Calculated properties

When BeAlB3O7 in P-43m (temperature: 300) is calculated with Boltzmann equation in r2SCAN, the mean lattice thermal conductivity at 300 K by the Boltzmann equation in r2SCAN is 57.93 W/(m K), the lattice thermal conductivity in its worst direction at 300 K by the Boltzmann equation in r2SCAN is 57.93 W/(m K), the ratio of the best direction's lattice thermal conductivity to the worst's at 300 K by the Boltzmann equation in r2SCAN is 1.00, the mean width of the phonons, as a share of their frequency, at 300 K by the Boltzmann equation in r2SCAN is 0.28 % and the share of the lattice thermal conductivity that is tunnelling between modes at 300 K by the Boltzmann equation in r2SCAN is 3.07 %.

We ran the free ion's multiplets on the Dy-Lu-Hg compound DyLu3Hg4 in No. 229 and found that its free f ion's effective moment at 300 K is 10.6 μB.

When the rhenium gallium silicide ReGaSi in No. 129 is calculated with Meep, on r2SCAN with the gap of HSE06, the wire-grid extinction ratio at 365 nm is 42.6 dB and the wire-grid transmittance at 365 nm is 48 %.

When 4H-Ge in No. 194 is calculated with r2SCAN, the lattice thermal conductivity in its best direction at 300 K by the Boltzmann equation in r2SCAN is 46.42 W/(m K).

We ran r2SCAN+rVV10 on the Li-Zr-Ir-Sn compound LiZrIrSn in No. 216 and found that its volume is 16.7 Å³ per atom.

When CuKTe2Se2 in No. 19 is calculated with r2SCAN, the density is 4.79 g/cm³, the energy above competing phases is 34 meV/atom and the cohesive energy is 2.84 eV/atom.

When ScMnCo2Si2 in P21/m is calculated with r2SCAN, the calculated band gap is 0.00 eV.

We ran r2SCAN on the sodium rhenium oxide Na4ReO5 in No. 2 and found that its bulk modulus is 71 GPa.

When GeB4O7 in No. 31 is calculated with G₀W₀@r2SCAN (with r2SCAN's spin-orbit coupling added), the calculated least direct gap by G0W0 with spin-orbit coupling is 7.48 eV and the calculated excess of the least direct gap over the band gap by G0W0 with spin-orbit coupling is 0.68 eV.

When the thallium barium tantalum oxide TlBa2TaO6 in No. 225 is calculated with HSE06, the net moment is 0.00 μB per atom.

When Bi2FeGaO6 in R3 is calculated with r2SCANh, the largest atomic moment is 3.92 μB, the magnetisation is 0.00 T and the lead of parallel spins over the best other order is -16 meV per magnetic atom.

When Hg(IO3)2 in P21 is calculated with r2SCAN+rVV10, the density is 6.93 g/cm³, the energy above competing phases is 17 meV/atom and the cohesive energy is 2.69 eV/atom.